compound & symmetry & system & method & result \\
\hline
aluminum nitride & P6$_3$mc & primary N recoil, B4 (wurtzite) structure, knock-on atom with 4 bonds to Al, 192-atom box at 0 K, knock-on direction [0.11 0.08 -0.19 -1], 10° from aiming at a first neighbour, Al atom at forward distance 1.9 Å and lateral offset 0.3 Å & r²SCAN molecular dynamics & farthest excursion of the struck atom (after a recoil of 35.7 eV) 1.25 Å; farthest excursion of the struck atom (after a recoil of 42.8 eV) 1.70 Å; farthest excursion of the struck atom (after a recoil of 46.9 eV) 2.00 Å; farthest excursion of the struck atom (after a recoil of 51.4 eV) 3.06 Å \\
ordered Si$_{0.5}$Ge$_{0.5}$ & F$\bar{4}$3m & primary Si recoil, primary knock-on atom with 4 bonds to Ge, initial velocity along [1 1 0.17], 28° from head-on with a bonded neighbor, aimed 0.5 Å wide of the Si atom 3.9 Å ahead, 144-atom system at 0 K & r²SCAN molecular dynamics & farthest excursion of the struck atom (after a recoil of 42.8 eV) 7.28 Å \\
germanium & Fd$\bar{3}$m & primary Ge recoil, [0.69 1 -0.38] recoil in a 144-atom cell at 0 K, 4-fold Ge coordination, launched 54° from the vector to a bonded neighbour, initial line of flight passing 1.3 Å from the Ge atom 4.5 Å ahead & r²SCAN molecular dynamics & farthest excursion of the struck atom (after a recoil of 20.6 eV) 5.65 Å; farthest excursion of the struck atom (after a recoil of 24.8 eV) 5.96 Å; farthest excursion of the struck atom (after a recoil of 27.1 eV) 7.45 Å; farthest excursion of the struck atom (after a recoil of 29.7 eV) 7.54 Å \\
SiC & F-43m & recoiling C atom, bonded to 4 Si, 184-atom cell at 0 K, kicked along [1 0.08 0.09], 55° from pointing at a bonded neighbour, on a line that passes 0.5 Å from the C atom 4.3 Å ahead & r²SCAN molecular dynamics & farthest excursion of the struck atom (after a recoil of 11.9 eV) 1.43 Å; farthest excursion of the struck atom (after a recoil of 14.3 eV) 1.98 Å; farthest excursion of the struck atom (after a recoil of 17.2 eV) 2.30 Å; farthest excursion of the struck atom (after a recoil of 20.6 eV) 2.67 Å; farthest excursion of the struck atom (after a recoil of 22.6 eV) 4.94 Å; farthest excursion of the struck atom (after a recoil of 24.8 eV) 4.24 Å \\
silicon nitride & - & primary N recoil, β phase of Si$_3$N$_4$, site off the 3-fold axes coordinated by 3 Si, 182 atoms, T = 0 K, knock-on along [-0.5 1 -0.5 -0.02] at 62° to a bond vector from the site, aimed 0.0 Å wide of the N atom 4.8 Å ahead & r²SCAN molecular dynamics & farthest excursion of the struck atom (after a recoil of 29.7 eV) 3.00 Å \\